Calculated properties

O at the Cu(111)/Ta-terminated rock-salt TaN(111) coincidence interface, preferred interstitial site, one solute in every 0.72 nm², 13:9 surface cells coincident, 13.9° twist, TaN lattice strained by -2.3% and -2.3%
functional: r2SCAN meta-GGA
remark: not checked against measurements; an idealized interface, with no sites tried inside the TaN; the partner has distorted
segregation energy relative to an interstitial site in bulk Cu (negative = favorable segregation): -2.95 eV

B at the Σ3 (111)[1-10] symmetric tilt grain boundary in fcc Cu, one solute atom per 0.66 nm²
functional: r2SCAN meta-GGA
remark: this method missed its lab check
solute trapping energy at the most stable trap site relative to an interstitial site in bulk Cu, negative if trapped: 0.01 eV

C segregated to the coincidence interface between Cu(001) and TiN(001), preferred interstitial site, one solute in every 0.83 nm², 13:9 surface cells coincident, 33.7° twist, TiN lattice strained by 1.5% and 1.5%
functional: r2SCAN meta-GGA
remark: not checked against measurements; an idealized interface, with no sites tried inside the TiN
segregation energy relative to an interstitial site in bulk Cu (negative = favorable segregation): -1.45 eV

interfacial O in the Cu(111)/bcc-Ta(110) coincidence-lattice supercell, interstitial solute at its most stable position, 0.78 nm² of interface per solute, lattices rotated 10.2° and matched at 14:10 surface cells, imposed tantalum strains 3.1% and -2.7%
functional: r2SCAN meta-GGA
remark: not checked against measurements; an idealized interface, with no sites tried inside the Ta
segregation energy relative to an interstitial site in bulk Cu (negative = favorable segregation): -4.23 eV

N at the coincidence interface of Cu(111) with Ru(0001), most stable interstitial site, one solute atom per 0.72 nm², matched at 13:12 surface cells, rotated by 16.1°, Ru strained by -2.7% and -2.7%
functional: r2SCAN meta-GGA
remark: not checked against measurements; an idealized interface, with no sites tried inside the Ru
segregation energy relative to an interstitial site in bulk Cu (negative = favorable segregation): -1.72 eV

H at the Cu/β-Si3N4 coincidence phase boundary, (111) plane of Cu against (0001) plane of β-Si3N4, one solute atom per 0.50 nm², with Si3N4 strained -0.3% and -0.3% to fit a 9:1 surface-cell match at 0° rotation
functional: r2SCAN meta-GGA
remark: not checked against measurements; an idealized interface, with no sites tried inside the Si3N4
solute trapping energy at the most stable trap site relative to an interstitial site in bulk Cu, negative if trapped: -0.46 eV

carbon at the coincidence interface joining the (111) face of copper to the tantalum-terminated (0001) face of trigonal Ta2N, one solute atom per 0.72 nm², with Ta2N strained -1.2% and -1.2% to fit a 13:9 surface-cell match at 13.9° rotation
functional: r2SCAN meta-GGA
remark: not checked against measurements; an idealized interface, with no sites tried inside the Ta2N
solute trapping energy at the most stable trap site relative to an interstitial site in bulk Cu, negative if trapped: -2.02 eV

H at the coincidence-site interface formed by joining Cu(111) to Ti(0001), 1 solute per 0.66 nm², 4:3 surface unit cell match, twist angle 30°, Ti strain -0.6% and -0.6%
functional: DFT (PBEsol)
remark: not checked against measurements; an idealized interface, with no sites tried inside the Ti
solute trapping energy at the most stable trap site relative to an interstitial site in bulk Cu, negative if trapped: -0.80 eV

oxygen at the coincidence interface of copper (111) with silicon-terminated 3C-SiC(111), on the most loosely packed Cu site, 0.72 nm²/solute, 13:9 matched surface cells, rotated 13.9°, SiC strained by -1.4%/-1.4%
functional: r2SCAN meta-GGA
remark: not checked against measurements; an idealized interface, with no sites tried inside the SiC; the solute relaxes over 1 Å off that site
segregation energy relative to an interstitial site in bulk Cu (negative = favorable segregation): -2.43 eV

N at the Cu(111)/α-quartz SiO2(0001) coincidence interface with O-terminated SiO2, on the most loosely packed Cu site, 0.66 nm²/solute, 4:1 matched surface cells, rotated 0°, SiO2 strained by 2.8%/2.8%
functional: r2SCAN meta-GGA
remark: not checked against measurements; an idealized interface, with no sites tried inside the SiO2; the solute relaxes over 1 Å off that site
segregation energy relative to an interstitial site in bulk Cu (negative = favorable segregation): -0.41 eV

hydrogen segregated at the Cu(111)∥Al-terminated wz-AlN(0001) coincidence interface, one solute atom per 0.72 nm², with AlN strained -2.2% and -2.2% to fit a 13:9 surface-cell match at 13.9° rotation
functional: RPBE
remark: not checked against measurements; an idealized interface, with no sites tried inside the AlN
solute trapping energy at the most stable trap site relative to an interstitial site in bulk Cu, negative if trapped: -0.29 eV

C at the Cu(111)/h-BN interface (coherent, 2 BN layers), one solute atom per 0.66 nm², with BN strained 0.7% and 0.7% to fit a 1:1 surface-cell match at 0° rotation
functional: r2SCAN+rVV10
remark: not checked against measurements; an idealized interface, with no sites tried inside the BN
solute trapping energy at the most stable trap site relative to an interstitial site in bulk Cu, negative if trapped: -0.27 eV